Calculated properties

At the r²SCAN level, Ga<sub>6</sub>Er (P4/nbm) shows an α²F-weighted log-average phonon energy from r2SCAN of 8.2 meV, a London magnetic penetration depth of the defect-free crystal from r2SCAN of 51 nm, a r2SCAN superconducting coherence length in the clean limit of 1140 nm, a spread of SC gap Δ(k) over the FS, r2SCAN of 153 %, a r2SCAN-calculated λ × mean-squared phonon energy of 70 meV² and a J<sub>d</sub> (clean limit) of 3 MA/cm².

According to r²SCAN, Al<sub>4</sub>Be<sub>2</sub>Ni (Cmcm) has an α²F-weighted log-average phonon energy from r2SCAN of 24.5 meV, a London magnetic penetration depth of the defect-free crystal from r2SCAN of 44 nm, a r2SCAN superconducting coherence length in the clean limit of 1166 nm and a r2SCAN-calculated λ × mean-squared phonon energy of 454 meV².

According to r²SCAN, TaHfCN (P4/mmm) has an α²F-weighted log-average phonon energy from r2SCAN of 20.3 meV, a London magnetic penetration depth of the defect-free crystal of 34 nm, a r2SCAN superconducting coherence length in the clean limit of 52 nm, a spread of SC gap Δ(k) over the FS, r2SCAN of 31 % and a r2SCAN-calculated λ × mean-squared phonon energy of 1277 meV².

According to r²SCAN, ThNd (R-3m) has an α²F-weighted log-average phonon energy from r2SCAN of 7.5 meV, a London magnetic penetration depth of the defect-free crystal from r2SCAN of 69 nm, a r2SCAN superconducting coherence length in the clean limit of 46 nm, a spread of SC gap Δ(k) over the FS, r2SCAN of 31 % and a r2SCAN-calculated λ × mean-squared phonon energy of 72 meV².

According to r²SCAN, Hg<sub>2</sub>Ac (Imma) has an α²F-weighted log-average phonon energy from r2SCAN of 4.5 meV, a London magnetic penetration depth of the defect-free crystal from r2SCAN of 78 nm, a r2SCAN superconducting coherence length in the clean limit of 71 nm, a spread of SC gap Δ(k) over the FS, r2SCAN of 58 % and a r2SCAN-calculated λ × mean-squared phonon energy of 35 meV².